Simulation summary

Calculations on Zr5Se5O3 (space group Cm) with r2SCAN yield an average distance from O to its 3 nearest neighbors of 2.163 Å and an average distance from Se to its 3 nearest neighbors of 2.703 Å. Calculations on ordered Hf$_{0.5}$ZrTi$_{0.5}$S$_3$O (space group C2) with HSE06 yield an average distance from O to its 3 nearest neighbors of 2.316 Å and an average distance from S to its 3 nearest neighbors of 2.516 Å.